formula	space group	case	method	remark	result
amorphous In-Zn-O with In:Zn = 1:3	-	O atom (neighbours Zn at 1.95 Å (which has 4 O), Zn at 1.97 Å (4 O), Zn at 2.14 Å (4 O), In at 2.19 Å (5 O); 2.58 Å from the defect) at interstitial H (charge -1; as H on metal; nearest metals Zn at 1.7 Å, Zn at 1.8 Å, Zn at 2.4 Å, Zn at 3.0 Å and Zn at 3.3 Å)	r2SCAN ΔSCF	not checked against measurements; a learned potential made the glass; it may ionize in a larger cell; usually not the lowest form at this charge; without the cell's charged background, about 0.2 eV higher per unit of positive charge	O 1s core-level binding energy shift relative to the O average in the defect-free film -0.66 eV
one oxygen atom introduced into the amorphous Ta₃₉Al₁₄N₄₇ structure	-	mean over configurations, highest saddle point along the easiest infinite (percolating) pathway	r2SCAN meta-GGA	a learned potential made the glass	first-neighbour distance of O 1.97 Å; CN(O) 3.3
rutile SnO2	P42/mnm	Be on Sn's site, charge -2, Be relaxed off the site, no free-carrier scattering, 1e20 defects/cm³	HSE06 (partly with r2SCAN force constants) + T-matrix and Boltzmann transport	the same calculation in r2SCAN missed its lab check on dopants that give free carriers; the defect's scattering is probably a little low	mean inverse phonon lifetime at 1.5 THz from defect-induced force-constant changes alone 7.7 ns⁻¹; mean inverse phonon lifetime at 2 THz from defect-induced force-constant changes alone 120 ns⁻¹; mean inverse phonon lifetime at 3 THz from defect-induced force-constant changes alone 120 ns⁻¹; mean inverse phonon lifetime at 4 THz from defect-induced force-constant changes alone 93 ns⁻¹; mean inverse phonon lifetime at 6 THz from defect-induced force-constant changes alone 130 ns⁻¹; mean inverse phonon lifetime at 8 THz from defect-induced force-constant changes alone 100 ns⁻¹
P on In's site near the interface of pseudomorphic In0.5Ga0.5As on InP(001)	-	1.0 Å into the InP from interface 1, at a site bonded to 2 As + 2 P	TASK	one site in one model; the same calculation in HSE06 missed its lab check	E(+2/+1) − E_V, with E_V of In₀.₅Ga₀.₅As 0.38 eV; E(+1/0) − E_V, with E_V of In₀.₅Ga₀.₅As 0.55 eV
La-V co-doped Pbcn HfO₂ (3.12 cat.% La, 3.12 cat.% V)	-	no applied stress, one SQS realization with cell contents Hf₃₀LaVO₆₄	r2SCAN+rVV10	-	volume per cation site 36.43 Å3
amorphous In-Ga-O with In:Ga = 1:2	-	O atom (bonded to 1 In and 2 Ga; 2.60 Å from the defect) at an O vacancy holding one H (charge -1; as H on metal; the missing O was bonded to 1 In and 3 Ga; nearest metals Ga at 1.4 Å, Ga at 2.0 Å, Ga at 2.3 Å, In at 3.1 Å and Ga at 3.3 Å)	HSE06 on r2SCAN geometries	such values missed their lab check; a learned potential made the glass; metals trap two of the electrons, and in HSE06 such forms are almost never as stable as charge +1	NQCC C_Q for ¹⁷O 4.54 MHz
one S atom on a suspended h-BN monolayer with a N-centred tetravacancy (the N and its three nearest neighbours removed)	-	in its deepest potential well	rev-vdW-DF2 on r2SCAN+rVV10 geometries	bonds of the sheet break open	total magnetic moment μ_tot (spin contribution) 4 Bohr magnetons
an extra Y atom in amorphous Zr2Al2O7	-	charge +3, mean over cells	r2SCAN+rVV10 on r2SCAN geometries	not checked against measurements; a learned potential made the glass; a lower path may be missing	E_m (10 Å, from lowest-energy site) 4.45 eV
interstitial C atom close to the interface between SiO₂ and 4H-SiC(11̄00)	-	a-SiO₂, distance to interface 2 = 1.0 Å, q = +2: bonds to 1 C + 3 Si, q = -2: bonds to 1 C + 2 Si	HISS	one site in one model; includes a wider rearrangement of the stack; the defect moves or rebonds away from this site; not converged with the cell's size; the same calculation in HSE06 missed its lab check	U_eff (q = 0) 3.98 eV
the aqueous cleavage of the Ti-N bond of Ti(OH)3-NHTi(OH)3 (a cluster model of the oxidised surface of a nitride of Ti) by HF	-	3 further explicit waters, etchant at 1 mol/L, a path on which the metal first binds the new group	ωB97M-V/SMD//B3LYP-D4	this method missed its lab check; includes the metal's uptake of water; the metal may hold too few waters; forms with a further bridge, which can be much lower, were left out	ΔG of the reactant complex vs. separated reactants (25 °C) -35.5 kJ/mol; relative free energy of the pre-cleavage intermediate carrying a new non-aqua ligand on the metal (25 °C, sum of isolated reactants set to zero) -70.9 kJ/mol; free energy of the product complex with respect to the isolated reactants at 25 °C -122.5 kJ/mol
dried a-SiO₂ with strained, exposed Si atoms and 1.4 free OH groups per nm²	-	surface Si atom (bonded to 4 O, and to Cl of the adsorbate; 1.4 Å below the adsorbate-free surface's top heavy atom) beside intact adsorbed HfCp2Cl2, surface concentration Γ = 0.69 nm⁻²	PBEsol ΔSCF on r2SCAN+rVV10 geometries	its lab check passed, but had no case like this; one small patch, and a learned potential made the glass; the surface is metastable, as it has a lower form	Si 2p3/2 core-level binding energy (CLBE, from the surface's pre-adsorption vacuum level, aligned to one measured peak) 109.23 eV; binding energy offset of the silicon 2p3/2 photoemission peak from the substrate's own peak 0.66 eV
amorphous Ga-Zn-O with Ga:Zn = 1:5	-	O atom (bonded to 4 Zn; 3.61 Å from the defect) at an O vacancy holding two H (charge 0; as two H on metals; the missing O was bonded to 1 Ga and 3 Zn; nearest metals Ga at 1.6 Å, Zn at 2.1 Å, Zn at 2.2 Å, Zn at 3.0 Å and Zn at 3.5 Å)	r2SCAN meta-GGA	not checked against measurements; a learned potential made the glass; includes a lasting rearrangement of the glass; with the core hole its sign may differ	O 1s binding energy shift in the initial-state approximation, relative to the O mean in the pristine film -0.07 eV; initial-state oxygen 1s core-electron binding energy minus that of the same atom without the defect -0.18 eV
splitting of surface-bound Al(CH₃)₂Cl into surface-bound Al(CH₃)₂ and Cl on the Al/Ir-terminated (110) face of IrAl already carrying 2.9 PF₃ adsorbates per square nanometer	-	simulation cell of 1.02 nm² in the surface plane	optB88-vdW//rev-vdW-DF2	the same calculation in rev-vdW-DF2 missed its lab check on clean surfaces' barriers; a bond is so stretched that an adsorbate may be little more than its pieces; it may split as it lands; no saddle was found on the path	activation energy along the proposed path, from the adsorbed reactant 0.38 eV
Mo₅Si₃	I4/mcm, No. 140	single additional Mo atom, kick-out configuration on an Si site	r2SCAN + dilute-defect thermodynamics	not checked against measurements	low-temperature effective formation energy at exact stoichiometry 5.73 eV
zinc-blende GaSb	-	Cd dopant on a Ga site	r2SCAN+rVV10 with HSE06 band edges + a hydrogenic model with r2SCAN's band mass	an unsure finite-size correction; spin-orbit coupling matters here, and is left out; this method missed its lab check	ε(0/-1) − E_v 0.02 eV; E_c − ε(0/-1) 0.86 eV
ZrO2/SiO2 on Si(001)	-	Si atom (bonded to 1 O at 1.65 Å and 3 Si at 2.38 to 2.49 Å; 1.3 Å from the defect's centre; 0.4 Å into the Si from the Si/SiO2 interface at the channel's upper face) at an O vacancy (charge 0; 0.1 Å into the amorphous SiO2 from the Si/SiO2 interface at the channel's upper face) in a stack	r2SCAN ΔSCF on HSE06 geometries	atoms' shifts narrowly missed their lab check; one small model of the interface; the frozen core made Si's shifts 12% too large in test molecules	Si 2p CLS vs. the average BE inside defect-free Si 1.19 eV
O vacancy holding one H in amorphous In-Si oxide (In:Si = 14:1)	-	averaged over sites	DD-PBE0 + transition-state theory with r2SCAN prefactors	a learned potential made the glass; not checked against measurements; in r2SCAN it would probably ionise first at some sites	log10 rate constant (s⁻¹) at 100 °C for transfer of H from metal to oxygen forming OH, lowest-barrier path, charge state +1 -0.2; log10 rate constant (s⁻¹) at 250 °C for transfer of H from metal to oxygen forming OH, lowest-barrier path, charge state +1 3.6; log10 rate constant (s⁻¹) at 400 °C for transfer of H from metal to oxygen forming OH, lowest-barrier path, charge state +1 5.8
an O vacancy near the interface of HfO2/SiO2 on Si(001) (model 2)	-	1.0 Å into the amorphous SiO2 from interface 3, the second interface of SiO2 with HfO2, at a site bonded to 2 Si	HSE06 hybrid DFT	one site in one model; one charge is only metastable; not converged with the cell's size; this method missed its lab check	+2/0 CTL with respect to the VBM of Si -0.15 eV; (+2/0) charge transition level below the CBM of Si 1.28 eV; +2/0 CTL referenced to the VBM of amorphous HfO₂ 2.59 eV; energy from the +2/0 transition level up to the amorphous HfO₂ CBM 2.96 eV; +2/0 CTL referenced to the VBM of amorphous SiO₂ 3.45 eV; energy from the +2/0 transition level up to the amorphous SiO₂ CBM 4.02 eV
amorphous Ga-Zn-O with Ga:Zn = 5:1	-	Ga atom (bonded to 4 O; 3.71 Å from the defect) at an O vacancy (charge 0; the missing O was bonded to 3 Ga and 1 Zn; nearest metals Ga at 1.6 Å, Ga at 1.8 Å, Ga at 2.1 Å, Zn at 2.7 Å and Ga at 3.5 Å)	r2SCAN meta-GGA	not checked against measurements; a learned potential made the glass; with the core hole its sign may differ	Ga 1s binding energy shift in the initial-state approximation, relative to the Ga mean in the pristine film -0.53 eV; initial-state gallium 1s core-electron binding energy minus that of the same atom without the defect -0.11 eV
m-HfO₂	-	S dopant on an O site, charge +2, at a 3-fold site of O, C1 symmetry, atom: the defect's S, with 1 O and 3 Hf as neighbours	r2SCAN meta-GGA	-	Einstein frequency along the stiffest axis (all other atoms fixed) 467 1/cm; single-atom vibrational frequency along the axis of intermediate stiffness with all other atoms frozen 360 1/cm; ν̃_E (softest axis, all other atoms fixed) 283 1/cm
aqueous [TiOCl₃(H₂O)₂]⁻/[TiCl₃(OH)₂(H₂O)]²⁻ couple	-	-	ωB97M-V/C-PCM//B3LYP-D4 with no outer waters and a literature proton hydration energy	the same calculation in ωB97M-V/SMD missed its lab check	standard-state reduction potential referenced to SHE -0.40 V
otherwise H-covered diamond(111)	-	reaction BH2* → BH* + H* (decomposition of an adsorbed fragment; the group's H moves to a surface C atom that is two bonds from its site) at two neighbouring top atoms (C-BH2 and bare C), 0.88 nm² cell	HSE06-D3(BJ)//r2SCAN+rVV10 with a ωB97M-V cluster correction	r2SCAN+rVV10 missed its lab check on barriers	activation energy E_a 1.17 eV; ΔE‡_rev 1.06 eV
cubic Y₂O₃	Ia3̄, No. 206	vacancy on the O sublattice paired with a Hf dopant on an Y site, charge 0, spin 1/2, on the Y site with 6 O at a mean 2.28 Å, about C1 symmetry, nucleus: Y with 5 O at 2.27 to 2.34 Å, 3.92 Å from the atom with the most spin	HSE06 hybrid DFT	hardly checked against measurements for such a metal; the orbital term is left out, and may be large; the isotropic part lacks core polarization	isotropic part of the ⁸⁹Y hyperfine tensor -63.7 MHz; anisotropic ⁸⁹Y hyperfine parameter b (A∥ = a + 2b) -3.04 MHz
amorphous Ga-Zn-O with Ga:Zn = 1:1	-	Ga atom (bonded to 4 O; 2.58 Å from the defect) at interstitial H (charge +1; as a hydroxyl; nearest metals Zn at 2.3 Å, Ga at 2.6 Å, Ga at 2.6 Å, Zn at 2.6 Å and Zn at 2.7 Å)	r2SCAN meta-GGA	such values missed their lab check; a learned potential made the glass	⁷¹Ga QCC (C_Q) -13.6 MHz; quadrupolar asymmetry parameter η_Q 0.64